First-principles data

Q: What does HSE06 on r2SCAN geometries give for an O atom (bonded to 1 In, 1 Ga and 2 Zn; 3.00 Å from the defect) at an O vacancy holding one H (charge -1; as H on metal; the missing O was bonded to 2 Ga and 1 Zn; nearest metals Ga at 1.9 Å, Zn at 2.5 Å, Ga at 2.9 Å, Ga at 3.1 Å and In at 3.6 Å) in amorphous InGaZnO4 (remark: such values missed their lab check; a learned potential made the glass; metals trap two of the electrons, and in HSE06 such forms are almost never as stable as charge +1; includes a lasting rearrangement of the glass)?
A: The quadrupole coupling C_Q of ¹⁷O is 2.25 MHz.